First-principles data

Within PBEsol+D3, the barium zinc bismuth fluoride BaZnBiF (No. 129) is found to have an energy of formation of -1.81 eV/atom.
Within HISS+SOC, the sodium copper vanadium selenide NaCu2VSe4 (No. 111) (on the lattice of AgCu2VSe4) is found to have a theoretical smallest direct gap of 2.405 eV.
Within HSE06, yttrium hypocarbide electride (No. 166) (+1.5% shear strain between [11-20] and [1-100]) (remark: without LO-TO splitting) is found to have a top optical phonon of 402 cm-1.
the barium titanium palladium oxide Ba2TiPdO6 (No. 225) was studied in BEEF-vdW, where its Poisson's ratio (Hill average) equals 0.249, its longitudinal speed of sound in a polycrystal equals 6.267 km/s, its transverse speed of sound in a polycrystal equals 3.624 km/s and its elastic Debye temperature equals 504.9 K.
Within HSE06, the potassium lutetium iron selenide KLu2FeSe6 (No. 148) is found to have an energy of formation of -1.10 eV/atom.
Ba3CaP4As4 (No. 8) was studied in r2SCAN (remark: doubtful: it relaxed to a cell whose proportions differ from the given one's by over 8%), where its energy of formation equals -0.86 eV/atom.
Sc2GeTe (No. 194) was studied in r2SCAN, where its lowest optical phonon at the zone centre (negative if imaginary) equals 77.35 cm⁻¹.
the niobium iron cobalt silicide NbFeCoSi (No. 216) was studied in r2SCAN, where its density of states within about 0.2 eV of the Fermi level equals 0.222 states/eV per atom, its mean Fermi velocity equals 2.809 10⁵ m/s, its spin polarisation near the Fermi level equals 96.81 % and its largest spin moment on one atom equals 1.250 μB.
Within TASK, RbCs5P2 (P3m1) is found to have a theoretical smallest direct gap of 2.042 eV.
Within HSE06, CsKNaAs (P-3m1) is found to have a lowest optical phonon at the zone centre (negative if imaginary) of 34.10 cm⁻¹.
Co3IrGeSi3 (No. 146) was studied in optB86b-vdW (remark: doubtful: it includes the strain energy of another functional's geometry), where its energy of formation equals -0.47 eV/atom.
the Fe-Pt-Ni compound FePtNi (No. 107) was studied in r2SCAN, where its density of states within about 0.2 eV of the Fermi level equals 0.708 states/eV per atom, its mean Fermi velocity equals 4.469 10⁵ m/s, its spin polarisation near the Fermi level equals -56.40 % and its largest spin moment on one atom equals 3.212 μB.